compound & symmetry & case & functional & remark & result \\
\hline
wurtzite CdSe & P63mc & -0.5% uniaxial strain along [0001] & PBEsol+D3(BJ) & - & lowest ω$_{opt}$(Γ) (< 0 if imaginary) 23.96 cm⁻¹ \\
Pt3S2Se4 & C2/m & - & PET-MAD-S 1.6+D3(BJ) (machine-learned potential) & doubtful: it relaxed to a cell whose proportions differ from the given one's by over 8% & lowest ω$_{opt}$(Γ) (< 0 if imaginary) 89.97 cm⁻¹ \\
SnBrI & - & two-dimensional crystal & DFT-PBEsol & - & lowest ω$_{opt}$(Γ) (< 0 if imaginary) 66.27 cm⁻¹ \\
RuNi$_3$Ge$_2$Si$_2$ & Pm, monoclinic & - & PET-OMat-S (machine-learned potential) & - & lowest ω$_{opt}$(Γ) (< 0 if imaginary) 115.7 cm⁻¹ \\
trirutile-type Li$_2$TiF$_6$ & - & uniaxial [100] strain of -1% & DFT-PBE & - & lowest ω$_{opt}$(Γ) (< 0 if imaginary) 76.64 cm⁻¹; average high-frequency dielectric constant 2.430; polarization-averaged long-wavelength refractive index 1.559 \\
In$_3$GaAl$_2$Sb$_6$ & P3m1, trigonal & - & PET-OMAD-S (machine-learned potential) & - & lowest ω$_{opt}$(Γ) (< 0 if imaginary) 25.07 cm⁻¹ \\
TiCoCuAl & Pmmm & - & revPBE & - & lowest ω$_{opt}$(Γ) (< 0 if imaginary) 93.18 cm⁻¹ \\
Ga$_4$PAs$_2$Sb & P3m1, trigonal & - & DFT-PBEsol & - & lowest ω$_{opt}$(Γ) (< 0 if imaginary) 39.66 cm⁻¹ \\
In$_2$GaN$_2$Sb & Imm2, orthorhombic & - & PET-OMat-S (machine-learned potential) & - & lowest ω$_{opt}$(Γ) (< 0 if imaginary) 77.49 cm⁻¹ \\
LiCu$_2$ & P6/mmm, hexagonal & - & DFT-PBEsol & - & lowest ω$_{opt}$(Γ) (< 0 if imaginary) -86.99 cm⁻¹ \\
Ni$_3$Ag & Cmmm, orthorhombic & - & EAM (force field) & - & lowest ω$_{opt}$(Γ) (< 0 if imaginary) 55.47 cm⁻¹ \\
rhombohedral Sb & R$\bar{3}$m, rhombohedral & uniaxial [11$\bar{2}$0] strain of +1% & PET-MAD-S 1.6 (machine-learned potential) & - & lowest ω$_{opt}$(Γ) (< 0 if imaginary) 117.5 cm⁻¹ \\
zinc-blende AlAs & F-43m & -3% biaxial strain in the (001) plane, other dimensions held & LAK & - & lowest ω$_{opt}$(Γ) (< 0 if imaginary) 386.6 cm⁻¹ \\
Rb$_3$K$_3$Cu$_2$O$_2$ & P$\bar{4}$m2, tetragonal & - & DFT-PBE & - & lowest ω$_{opt}$(Γ) (< 0 if imaginary) 29.42 cm⁻¹ \\
AuScAg$_2$ & Fm$\bar{3}$m, cubic & - & DFT-PBEsol & - & lowest ω$_{opt}$(Γ) (< 0 if imaginary) 122.2 cm⁻¹ \\
MoSiC2 & P3m1 & +1% biaxial strain in the (10-10) plane & DFT-PBEsol & - & lowest ω$_{opt}$(Γ) (< 0 if imaginary) 153.9 cm⁻¹ \\